* pseudomorphic Au on Pd(110), 3 monolayers: r2SCAN+rVV10 (remark: the program warned about an electronic state; the slab's magnetism may be an artefact) work function, φ 5.13 eV, closest film–substrate contact to Pd, first film layer 2.79 Å, Bader charge per atom in the first layer -0.05 e, top-layer spin magnetic moment per atom (Hirshfeld, absolute value) 0.00 μB, d-band center of the topmost atomic layer (E_F = 0) -3.45 eV
* gas-phase reaction SiCl3OC(CH3)(CHC(CH3)(O)) → CH3CCC(CH3)O + SiCl3OH: PBE0-D3(BJ) (remark: the same calculation in ωB97M-V missed its lab check on main-group barriers) ΔH‡ at 298 K for one step 317.2 kJ/mol, activation entropy of an individual reaction step at 298 K and 1 bar 39 J/(mol K)
* O–Mn pair (neutral atoms, isolated), spin treatment: unrestricted, state: lowest found: scalar-relativistic Hartree-Fock (remark: unlike r2SCAN's) twice the total spin projection (2S_z) at 0.2 Å 3, twice the total spin projection (2S_z) at 0.25 Å 3, twice the total spin projection (2S_z) at 0.3 Å 3, twice the total spin projection (2S_z) at 0.35 Å 3, twice the total spin projection (2S_z) at 0.45 Å 3, twice the total spin projection (2S_z) at 0.5 Å 3
* gas-phase reaction Ge(guan)2 → Ge(guan) + guan, guan: N,N'-diisopropyl-2-dimethylamidoguanidinato: ωB97M-V//PBE0-D3(BJ) (remark: not checked against measurements) BDE_298 294.6 kJ/mol, reaction Gibbs free energy at 298 K and 1 bar 226 kJ/mol, reaction Gibbs free energy at 500 K and 1 bar 179 kJ/mol, reaction Gibbs free energy at 700 K and 1 bar 132 kJ/mol